Calculated properties

r²SCAN run on CaH2 (calcium hydride) (P-62m, #189) finished: E_form = -0.7 eV per atom; vs experimental value: CaH2 (Pnma): formation enthalpy -195 kJ/mol, or -0.674 eV/atom (single crystal, 298 K)
r²SCAN run on K4CdP2 (potassium cadmium phosphide) (R-3m, #166) finished: E_form = -0.5 eV per atom